Computed values

MgLaNO (Pca2<sub>1</sub>) by r2SCAN meta-GGA => cell length a 5.747 Å, lattice parameter b 8.116 Å, unit-cell parameter c 5.390 Å
Y3PSe2 (P-3m1) by DFT (PBEsol) => DOS near E<sub>F</sub> (about ±0.2 eV) 0.385 states/eV per atom, G<sub>Hill</sub> 50.48 GPa, VRH Young's modulus 127.0 GPa, elastic constant C<sub>11</sub> 153.6 GPa, elastic constant C<sub>12</sub> 44.68 GPa, elastic constant C<sub>13</sub> 66.04 GPa